Task: estimate the DFT (PBEsol) result for InGa2P3 (I-4m2) (same cell size and shape as InGa2As3).
Answer: elastic stiffness coefficient c33 84.02 GPa, elastic stiffness coefficient c44 46.87 GPa, isotropic Poisson ratio (VRH) 0.152, longitudinal wave velocity of the polycrystalline aggregate 4.925 km/s, isotropic aggregate VS 3.156 km/s and Debye temperature from elastic wave velocities 355.4 K